Crystal & Method & Remark & Result \\
\hline
amorphous Si59Ca18Mg15B8 oxynitride with 58% N & r2SCAN meta-GGA & a learned potential made the glass & static dielectric constant 9.716 \\
glassy ITZO (Zn:Sn:In = 37:36:27) & r2SCAN meta-GGA & a learned potential made the glass & static dielectric constant 15.042 \\
amorphous Al68Hf17Si15 oxide & r2SCAN meta-GGA & a learned potential made the glass & static dielectric constant 9.411 \\
glassy SiLaBON (25.7 at.% Si, 7.3 at.% La, 3.3 at.% B, 56.7 at.% O and 7 at.% N) & r2SCAN meta-GGA & a learned potential made the glass & static dielectric constant 8.199 \\
glassy zirconium hafnium scandium oxide (Hf/(Zr+Hf+Sc) = 0.4, Sc/(Zr+Hf+Sc) = 0.13) & r2SCAN meta-GGA & a learned potential made the glass & static dielectric constant 21.855 \\
glassy hafnium lanthanum yttrium oxide (La/(Hf+La+Y) = 0.4, Y/(Hf+La+Y) = 0.09) & r2SCAN meta-GGA & a learned potential made the glass & static dielectric constant 20.925 \\
amorphous In61Mg24Ga8W7 oxide & r2SCAN meta-GGA & a learned potential made the glass & static dielectric constant 16.503 \\
amorphous Si63Mg28B9 oxide & r2SCAN meta-GGA & a learned potential made the glass & static dielectric constant 5.565 \\
amorphous Ge30Te54Se16 & r2SCAN meta-GGA & a learned potential made the glass & static dielectric constant 19.130 \\
glassy B0.629N0.371:H (30 at.% H, 2.040 g/cc) & r2SCAN meta-GGA & a learned potential made the glass & static dielectric constant 6.409 \\
amorphous Si51B32Ge17 oxide & r2SCAN meta-GGA & a learned potential made the glass & static dielectric constant 3.951 \\
amorphous Ge35Te34S31 & r2SCAN meta-GGA & a learned potential made the glass & static dielectric constant 15.900 \\
glassy SiMgON (30.7 at.% Si, 5.4 at.% Mg, 58.2 at.% O and 5.8 at.% N) & r2SCAN meta-GGA & a learned potential made the glass & static dielectric constant 5.181 \\
glassy As-Se-Ge (34 at.% Se and 21 at.% Ge, balance As) & r2SCAN meta-GGA & a learned potential made the glass & static dielectric constant 13.140 \\
amorphous Nb67Ti33 oxide & r2SCAN meta-GGA & a learned potential made the glass & static dielectric constant 25.155 \\
glassy S-Se-As (40 at.% Se and 12 at.% As, balance S) & r2SCAN meta-GGA & a learned potential made the glass & static dielectric constant 7.171 \\
glassy Sn-Ge-O (cation ratio Sn:Ge = 72:28) & r2SCAN meta-GGA & a learned potential made the glass & static dielectric constant 13.194 \\
amorphous Hf84Al10La6 oxide & r2SCAN meta-GGA & a learned potential made the glass & static dielectric constant 19.763 \\
glassy titanium aluminum bismuth niobium oxide (Al/(Ti+Al+Bi+Nb) = 0.17, Bi/(Ti+Al+Bi+Nb) = 0.06, Nb/(Ti+Al+Bi+Nb) = 0.05) & r2SCAN meta-GGA & a learned potential made the glass & static dielectric constant 26.861 \\
glassy HfSiO4 & r2SCAN meta-GGA & a learned potential made the glass & static dielectric constant 9.19; electronic dielectric constant 3.09 \\
glassy tantalum zinc oxide (Zn/(Ta+Zn) = 0.34) & r2SCAN meta-GGA & a learned potential made the glass & static dielectric constant 17.314 \\
glassy ZTO (Zn:Sn = 66:34) & r2SCAN meta-GGA & a learned potential made the glass & static dielectric constant 14.218 \\
glassy Ge-As-S-Se (26 at.% As, 23 at.% S and 20 at.% Se, balance Ge) & r2SCAN meta-GGA & a learned potential made the glass & static dielectric constant 12.215 \\
glassy aluminum titanium oxide (Ti/(Al+Ti) = 0.5) & r2SCAN meta-GGA & a learned potential made the glass & static dielectric constant 18.123 \\
glassy Te-Se-Ge (23 at.% Se and 22 at.% Ge, balance Te) & r2SCAN+rVV10 & a learned potential made the glass & static dielectric constant 23.5 \\
amorphous Zr58Hf23Sr19 oxide & r2SCAN meta-GGA & a learned potential made the glass & static dielectric constant 22.122 \\
amorphous Al79Y21 oxide & r2SCAN meta-GGA & a learned potential made the glass & static dielectric constant 10.324 \\
glassy silicon phosphorus oxide (Si0.8P0.2O2.1) & r2SCAN meta-GGA & a learned potential made the glass & static dielectric constant 3.956 \\
glassy AlCaON (25.5 at.% Al, 20 at.% Ca, 46.8 at.% O and 7.6 at.% N) & r2SCAN meta-GGA & a learned potential made the glass & static dielectric constant 11.257 \\
glassy indium silicon zinc oxide (Si/(In+Si+Zn) = 0.19, Zn/(In+Si+Zn) = 0.19) & r2SCAN meta-GGA & a learned potential made the glass & static dielectric constant 13.416 \\
amorphous Ge27Se56Te17 & r2SCAN meta-GGA & a learned potential made the glass & static dielectric constant 10.015 \\
amorphous Ge25S48Te27 & r2SCAN+rVV10 & a learned potential made the glass & static dielectric constant 10.5 \\